According to r2SCAN+rVV10, quasi-harmonic to first order, the calcium thorium nitride CaTh3N4 (Pm-3m, #221) has an α_V/3 at 300 K (r2SCAN) of 6.6 ppm/K, an average linear thermal expansion coefficient from 300 to 1000 K calculated with r2SCAN of 7.2 ppm/K, a r2SCAN Grüneisen parameter γ at 300 K of 1.53 and an isochoric temperature derivative of pressure at 300 K from r2SCAN of 3.38 MPa/K.